{"compound": "α-aluminum(III) oxide", "space_group": "R-3c, #167", "system": "tantalum interstitial, μi = μi(pure element) for every species", "method": "hybrid DFT (HSE06)", "remark": "a lower state may be missing; the guest may have taken a host atom's site; a hybrid suits this metal reservoir poorly; not checked against measurements", "formation energy with the Fermi level at midgap [eV]": 8.12, "lowest-formation-energy charge state at midgap [e]": 4, "formation energy E_f of the defect with charge +4 for a Fermi level at the top of the valence band [eV]": -8.10}
{"compound": "reaction W((CH3)3CN)2(N(CH3)2)2* → W((CH3)3CN)(N(CH3)2)2* + (CH3)3CN* on Si-terminated tetragonal WSi2(112)", "method": "harmonic transition-state theory on rev-vdW-DF2", "remark": "this method missed its lab check on barriers", "log10 of the rate constant of the forward reaction in s⁻¹ at 200 °C": -7.1, "log10 of the rate constant of the forward reaction in s⁻¹ at 300 °C": -3.8, "log10 of the rate constant of the forward reaction in s⁻¹ at 400 °C": -1.5, "log₁₀(k_−1/s⁻¹), reverse step, per site with θ = 1 for each reacting adsorbate, T = 300 °C": -17.6, "log₁₀ of the surface reaction probability per collision from the gas phase at 300 °C": -3.8}